Computed values

Formula	Symmetry	Method	Result
InZnMg2	Pmmm, No. 47	r2SCAN meta-GGA	magnitude of C_Q(Zn) 2.10 MHz; highest-frequency Zn NQR line 0.580 MHz; EFG V_zz (In) -2.92 ×10²¹ V/m²; η_Q(In) 0.54; magnitude of C_Q(In) 54.5 MHz; highest-frequency In NQR line 8.87 MHz
TaHPo2	R3m	r2SCAN+rVV10	magnitude of C_Q(H) 0.030 MHz; highest-frequency H NQR line 0.022 MHz
Ni2PdSi4	R-3m	r2SCAN meta-GGA	magnitude of C_Q(Pd) 191 MHz; highest-frequency Pd NQR line 57.3 MHz
BaSrGaGe	Amm2	r2SCAN meta-GGA	magnitude of C_Q(Sr) 23.8 MHz; highest-frequency Sr NQR line 3.89 MHz; EFG V_zz (Ga) -2.61 ×10²¹ V/m²; η_Q(Ga) 0.18; magnitude of C_Q(Ga) 10.8 MHz; highest-frequency Ga NQR line 5.42 MHz
Al3Rh2MnTi3	P-62m, No. 189	r2SCAN meta-GGA	magnitude of C_Q(Mn) 20.2 MHz; highest-frequency Mn NQR line 6.07 MHz; EFG V_zz (Rh) 4.02 ×10²¹ V/m²; η_Q(Rh) 0.00; EFG V_zz (Al) 1.08 ×10²¹ V/m²; η_Q(Al) 0.18
Bi4ScLa2Ca	P2/m, No. 10	r2SCAN+rVV10	magnitude of C_Q(Sc) 2.26 MHz; highest-frequency Sc NQR line 0.478 MHz
InRuTh	C2/m, No. 12	r2SCAN meta-GGA	magnitude of C_Q(Ru) 221 MHz; highest-frequency Ru NQR line 62.9 MHz; EFG V_zz (In) 11.0 ×10²¹ V/m²; η_Q(In) 0.87; magnitude of C_Q(In) 205 MHz; highest-frequency In NQR line 32.0 MHz
AlSbO3	R-3, No. 148	r2SCAN+rVV10	magnitude of C_Q(Sb) 495 MHz; highest-frequency Sb NQR line 148 MHz; EFG V_zz (O) 8.72 ×10²¹ V/m²; η_Q(O) 0.56; magnitude of C_Q(O) 5.40 MHz; highest-frequency O NQR line 1.54 MHz